BiSbSe₃, isolated sheet, +2% uniaxial strain along a shortest lattice vector
functional: DFT (PBEsol)
energy relative to the unstrained cell: 2.072 meV/atom
uniaxial stress, positive in tension: 1.242 N/m

Sn₅Ge₇ (space group P3), +2.4% shear strain between [0001] and [11-20]
functional: GFN1-xTB (tight binding)
energy relative to the unstrained cell: 1.040 meV/atom
shear stress: 0.498 GPa